{"compound": "half-Heusler NbCoSb", "space_group": "#216", "method": "r²SCAN", "formation energy [eV per atom]": -0.20}
{"compound": "LiCaLuMg3N4", "space_group": "#7", "method": "r²SCAN", "formation energy [eV per atom]": -1.09}
{"compound": "W2Mn2SiB4", "space_group": "#71", "method": "r²SCAN", "density [g/cm³]": 10.45, "energy above competing phases [meV/atom]": 125, "cohesive energy [eV/atom]": 6.05, "states at Fermi level [per eV per atom]": 0.30}
{"compound": "Na2CaTaAs3", "space_group": "#62", "method": "r2SCAN, with faces that a learned potential relaxed and DFT didn't", "formation energy of a 5 nm particle, from slabs that a learned potential relaxed and DFT didn't [eV per atom]": -0.626}
{"compound": "Na3Er4CuPd24O32", "space_group": "R3", "method": "GGA-PBEsol", "formation energy [eV per atom]": -1.12}
{"compound": "Zr2Sn5Te2", "space_group": "#139", "method": "r²SCAN", "magnetic moment [μB per atom]": 0.00}
{"compound": "TeSO5", "space_group": "#2", "system": "vacant O site (Va_O)", "method": "the study of a defect in DD-RSH-CAM (in r2SCAN+rVV10's lattice)", "defect's deepest level by DD-RSH-CAM, from the nearer band edge [eV]": 3.12, "anion vacancy's donor level below the conduction-band bottom, by DD-RSH-CAM [eV]": 3.12}
{"compound": "LiY4AlSi2", "space_group": "I4/mcm", "method": "GGA-PBEsol", "magnetic moment [μB per atom]": 0.00}
{"compound": "PbTh3O8", "space_group": "I-43m", "method": "r²SCAN", "density [g/cm³]": 9.94, "energy above competing phases [meV/atom]": 73, "cohesive energy [eV/atom]": 6.93}
{"compound": "Sc4ZrTi2N8", "space_group": "#71", "method": "r²SCAN", "density [g/cm³]": 4.62, "energy above competing phases [meV/atom]": 117, "cohesive energy [eV/atom]": 6.49, "states at Fermi level [per eV per atom]": 0.10}
{"compound": "La2Co", "space_group": "#140", "system": "no spin", "method": "r²SCAN", "density [g/cm³]": 7.12, "cohesive energy [eV/atom]": 4.07, "states at Fermi level [per eV per atom]": 1.051}
{"compound": "KAgF2", "space_group": "#166", "method": "r²SCAN", "bulk modulus [GPa]": 52}
{"compound": "Ta2GeB3", "space_group": "#63", "method": "r²SCAN", "theoretical band gap [eV]": 0.00}
{"compound": "BaSr2Nb6F20", "space_group": "#15", "method": "r²SCAN", "density [g/cm³]": 4.34, "energy above competing phases [meV/atom]": 30, "cohesive energy [eV/atom]": 5.46}
{"compound": "NbMoSb3Se2S2", "space_group": "P-1", "method": "r2SCAN+D4", "density [g/cm³]": 5.90, "energy above competing phases [meV/atom]": 63, "states at Fermi level [per eV per atom]": 0.28}
{"compound": "Cu9Nb8O24", "space_group": "#12", "system": "(11-2) surface plane", "method": "r²SCAN", "surface energy [J/m²]": 0.77}